* the reaction CHCHC(C)O* → CCHC(C)O* + H* on Ru(10-15): rev-vdW-DF2 (remark: this method missed its lab check) forward activation barrier from the adsorbed reactant 0.32 eV
* the reaction CH3CH2C* → CH3CHC* + H* on Mo(321): rev-vdW-DF2 (remark: this method missed its lab check) forward activation barrier from the adsorbed reactant 0.24 eV
* decomposition of surface-bound CH3CH(CH3)N to surface-bound CH3C(CH3)N and hydrogen adatom on Ni(111): RPBE//rev-vdW-DF2 forward activation barrier from the adsorbed reactant 0.95 eV
* loss of one H atom from adsorbed AlH(CH3) to the Al/Rh-terminated RhAl(110) surface, leaving Al(CH3)* and H*: r2SCAN+rVV10//rev-vdW-DF2 (remark: the same calculation in rev-vdW-DF2 missed its lab check; a bond is so stretched that an adsorbate may be little more than its pieces) forward activation barrier from the adsorbed reactant 0.04 eV
* Al–F scission on Al/Co-terminated CoAl(110) (*Al(N(CH3)2)F → *Al(N(CH3)2) + *F): rev-vdW-DF2 (remark: this method missed its lab check) forward activation barrier from the adsorbed reactant 0.99 eV
* the reaction CuO* → Cu* + O* on Cu(111): r2SCAN+rVV10//rev-vdW-DF2 (remark: the same calculation in rev-vdW-DF2 missed its lab check; the saddle has no imaginary mode on a rigid slab) forward activation barrier from the adsorbed reactant 0.13 eV
* the reaction CHC(CH)N* → CHCCH* + N* on Si-terminated CoSi2(111) precovered with 16.1 Si per nm², 1.12 nm² cell: rev-vdW-DF2 (remark: this method missed its lab check on clean surfaces' barriers) forward activation barrier from the adsorbed reactant 0.93 eV, ETS(covered) − ETS(clean), both relative to the gas phase 0.55 eV
* the reaction MoO(OH)Cl2* → MoO2Cl2* + H* on Mo/N-terminated β-Mo2N(001): r2SCAN+rVV10//rev-vdW-DF2 (remark: the same calculation in rev-vdW-DF2 missed its lab check) forward activation barrier from the adsorbed reactant 1.07 eV
* CHCHC* → CHC* + CH* on Si-terminated TaSi2(10-12): rev-vdW-DF2 (remark: this method missed its lab check; the surface itself rearranges; a much lower path may exist) forward activation barrier from the adsorbed reactant 1.85 eV
* cleavage of adsorbed CH3CH2C into adsorbed CH3CHC and one H adatom on the Si-terminated (021) face of TiSi2 in the C49 structure (lattice constants ordered a < c < b): RPBE//rev-vdW-DF2 forward activation barrier from the adsorbed reactant 1.23 eV
* the reaction CH3CNCH2* → CH2CNCH2* + H* on Ni/Si-terminated NiSi(111): rev-vdW-DF2 (remark: this method missed its lab check) forward activation barrier from the adsorbed reactant 1.07 eV
* reaction Al(Me-amd)(CH3)2* → Al(CH3)2* + Me-amd* on Al-terminated RuAl(100), Me-amd: N,N'-dimethylacetamidinate: optB88-vdW//rev-vdW-DF2 (remark: the same calculation in rev-vdW-DF2 missed its lab check) forward activation barrier from the adsorbed reactant 0.78 eV, ETS relative to the gas-phase reactant -1.16 eV
* decomposition of adsorbed Ir(CH2CHCH2)(CO)2 to adsorbed Ir(CO)2 and adsorbed CH2CHCH2 on the Ir(111) surface: rev-vdW-DF2 (remark: this method missed its lab check) forward activation barrier from the adsorbed reactant 0.83 eV
* dissociation of adsorbed AlH2Cl into AlHCl* and H* on Al-terminated Al3Ti(110): r2SCAN+rVV10//rev-vdW-DF2 (remark: the same calculation in rev-vdW-DF2 missed its lab check) forward activation barrier from the adsorbed reactant 0.43 eV, ETS relative to the gas-phase reactant -1.71 eV
* the reaction AlFI2* → AlFI* + I* on Al-terminated Al3Ta(110): r2SCAN+rVV10//rev-vdW-DF2 (remark: the same calculation in rev-vdW-DF2 missed its lab check) forward activation barrier from the adsorbed reactant 0.56 eV, ETS relative to the gas-phase reactant -2.29 eV
* loss of one H atom from adsorbed CH3NC(CH3)NCH2 to the Al/Ni-terminated NiAl(110) surface, leaving CH3NC(CH3)NCH* and H*: RPBE//rev-vdW-DF2 forward activation barrier from the adsorbed reactant 0.80 eV, ETS relative to the gas-phase reactant -0.16 eV